First-principles data

Within r2SCAN, the (110) surface of CuCd2AlS4 in I-4 is found to have a surface energy of 0.79 J/m².
Within HSE06, rhombohedral Mg2SeS in R-3m is found to have a calculated band gap of 2.89 eV.
hexagonal NbMoTe4 in P-6m2 was studied in rev-vdW-DF2, where its density equals 7.50 g/cm³, its energy above competing phases equals 27 meV/atom and its states at Fermi level equals 0.55 per eV per atom.
melilite-type Sr2ZnGe2OS6 was studied in HSE06, with r2SCAN's spin-orbit correction, where its calculated band gap in the photodiode equals 3.61 eV.